With r²SCAN+rVV10, we obtain for a C atom (in C6H18HfN3; bonded to 3 H and N; one of 2 alike) of the adsorbed product of the step O-Hf(NEtMe)3* + NH3 → O-Hf(NH2)(NEtMe)2* + HNEtMe (earlier: Hf(NEtMe)4 binds at O-H and loses NEtMe as HNEtMe) on α-cristobalite SiO2(101) slab with single (Q3) silanols at a coverage of 4.9 nm⁻² (adsorbed at a surface density of 0.61 × 10¹⁴ per cm²) (remark: the product may have lower forms) a shortest bond length C-H of 1.09 Å, a longest bond length C-H of 1.10 Å, a bond length C-N of 1.45 Å and a height above the adsorbate-free surface's top heavy atom of 3.9 Å. Calculations on a C atom (in CH3; bonded to 3 H, and to 3 Ru of the surface) of reacted SiMe3(OEt) (split into C4H11OSi (on Ru) and CH3 (on Ru)) on Ru(0001) (clean surface) (adsorbed at a surface density of 0.99 × 10¹⁴ per cm²) with r²SCAN+rVV10 (remark: other products may be lower) yield a shortest bond length C-H of 1.11 Å, a longest bond length C-H of 1.12 Å, a shortest bond length C-Ru (to the surface) of 2.27 Å, a longest bond length C-Ru (to the surface) of 2.30 Å and a height above the adsorbate-free surface's top heavy atom of 1.7 Å. With r²SCAN+rVV10, we obtain for a C atom (bonded to 3 H and In; one of 3 alike) of intact adsorbed InMe3 on Ir(111)-(2×2) with 0.25 ML of O in fcc sites (adsorbed at a surface density of 0.98 × 10¹⁴ per cm²) (remark: at best metastable, as a reacted form is lower) a shortest bond length C-H of 1.09 Å, a longest bond length C-H of 1.10 Å, a bond length C-In of 2.20 Å and a height above the adsorbate-free surface's top heavy atom of 2.0 Å. With r²SCAN+rVV10, we obtain for a C atom (in C2H6HfN; bonded to 3 H and N; one of 2 alike) of the adsorbed product of the step O-H* + (O)2Hf(NMe2)2* → (O)3Hf(NMe2)* + HNMe2 (earlier: Hf(NMe2)4 binds at O-H and loses NMe2 as HNMe2, then the grafted group loses NMe2 as HNMe2 to another O-H) on (-111)-oriented monoclinic HfO2 after surface hydroxylation (2.3 × 10¹⁴ terminal and 2.3 × 10¹⁴ bridging OH groups/cm²) (adsorbed at a surface density of 0.76 × 10¹⁴ per cm²) (remark: the product may have lower forms) a shortest bond length C-H of 1.09 Å, a longest bond length C-H of 1.10 Å, a bond length C-N of 1.44 Å and a height above the adsorbate-free surface's top heavy atom of 3.6 Å.